DFT results

Compound & Functional & Result \\
\hline
the gas-phase insertion WBr5 + GeH2 → W(GeH2Br)Br4 & ωB97X-D3(BJ) & reacting W-Br bond length in reactant 1 2.39 Å; Mayer bond order (MBO) of the reactive W–Br bond in the first reactant 1.20; Hirshfeld charge of W in the first reactant 0.39 e \\
gas-phase reaction WBr5 + CH3OH → W(CH3O)Br4 + HBr & ωB97X-D3(BJ) & reacting W-Br bond length in reactant 1 2.39 Å; Mayer bond order (MBO) of the reactive W–Br bond in the first reactant 1.20; Hirshfeld charge of W in the first reactant 0.39 e; separation between the H and O atoms of the second reactant's reacting bond 0.96 Å; Mayer bond index for the H-O bond that reacts in the second reactant 0.98 \\